First-principles data

DFT-r2SCAN run on a-InGaZnO4, O atom (bonded to 3 In and 1 Ga; 2.67 Å from the defect) at an O vacancy (charge +2; the missing O was bonded to 3 In and 1 Ga; nearest metals Ga at 2.1 Å, In at 2.3 Å, In at 2.4 Å, In at 2.5 Å and Zn at 3.1 Å) (remark: such values missed their lab check; a learned potential made the glass; includes a lasting rearrangement of the glass) finished: C_Q (e²qQ/h) of ¹⁷O = 2.52 MHz, electric-field-gradient (EFG) asymmetry η = 0.89